## AuCrTe2 (R-3m), (10-10) surface, 5.7 Å film
PBEsol+DMFT results
largest lasting magnetic moment of any d shell in the paramagnetic regime: 4.405 μ_B
largest instantaneous d-electron local moment: 4.481 μ_B

## Fe2Co3Pd3 (#156), Li-on-Pd substitution (next to 6 Co and 6 Pd), 16.7% Li-doped
PBEsol+DMFT results
largest lasting magnetic moment of any d shell in the paramagnetic regime: 2.446 μ_B
largest instantaneous d-electron local moment: 2.731 μ_B

## Sc4TiIn5 (P4/mmm)
PBEsol+DMFT results
largest lasting magnetic moment of any d shell in the paramagnetic regime: 0.484 μ_B
largest instantaneous d-electron local moment: 1.713 μ_B
quasiparticle mass enhancement factor m*/m_b: 1.087

## indium orthovanadate-V, Mn-on-In substitution, 1 out of 4
PBEsol+DMFT results
largest lasting magnetic moment of any d shell in the paramagnetic regime: 3.847 μ_B
largest instantaneous d-electron local moment: 3.942 μ_B

## TiBi2 (I4/mcm), (101) surface, 4.5 Å film
PBEsol+DMFT results
largest lasting magnetic moment of any d shell in the paramagnetic regime: 0.428 μ_B
largest instantaneous d-electron local moment: 1.679 μ_B
quasiparticle mass enhancement factor m*/m_b: 1.332

## Ti5MnPt6(001) surface (#71), 5.9 Å thick layer
PBEsol+DMFT results
largest lasting magnetic moment of any d shell in the paramagnetic regime: 3.255 μ_B
largest instantaneous d-electron local moment: 3.494 μ_B

## Ti3InN (#65)
PBEsol+DMFT results
largest lasting magnetic moment of any d shell in the paramagnetic regime: 0.185 μ_B
largest instantaneous d-electron local moment: 1.605 μ_B

## infinite-layer SrCuO2 (P4/mmm), Ca substituting for Sr, 1 in 8
PBEsol+DMFT results
largest lasting magnetic moment of any d shell in the paramagnetic regime: 0.161 μ_B
largest instantaneous d-electron local moment: 0.754 μ_B

## Ge2MnSe4 (#166), Ti-on-Mn substitution, 1 out of 4
PBEsol+DMFT results
largest lasting magnetic moment of any d shell in the paramagnetic regime: 3.920 μ_B
largest instantaneous d-electron local moment: 4.042 μ_B

## MgMn6P4 (P-6m2)
PBEsol+DMFT results
largest lasting magnetic moment of any d shell in the paramagnetic regime: 2.262 μ_B
largest instantaneous d-electron local moment: 2.781 μ_B

## LaNiN (P42/mmc), Pd substituting for Ni, 25% Pd
PBEsol+DMFT results
largest lasting magnetic moment of any d shell in the paramagnetic regime: 0.033 μ_B
largest instantaneous d-electron local moment: 0.880 μ_B

## FePt2Ni8(100) surface (#12), 12.3 Å thick layer
PBEsol+DMFT results
largest lasting magnetic moment of any d shell in the paramagnetic regime: 2.610 μ_B
largest instantaneous d-electron local moment: 2.812 μ_B